{"compound": "AlGa3P4", "space_group": "I-42m", "method": "r2SCAN+rVV10", "static εr": 10.8}